Simulation summary

Crystal  Symmetry  Functional  Remark  Enthalpy of formation [eV per atom]
Ni5Si3  Cmmm  r2SCAN  -  -0.47
KB3S5  P1  r2SCAN-L  doubtful: it includes the strain energy of another functional's geometry  -0.75
Ba2Ag4InGe3  P-4m2  PBEsol  -  -0.33
ScPt2Hg  P4/mmm  PET-OMAD-S (machine-learned potential)  -  -0.77
Ag2ZnSiS4  I-4  PET-MAD-S 1.6 (machine-learned potential)  -  -0.64
MgCdZn4Se6  Cm  PBEsol  -  -0.73
KLiCd3O4  Cm  HSE06  -  -1.24
mitrofanovite Pt3Te4  -  LDA  doubtful: it includes the strain energy of another functional's geometry  -0.39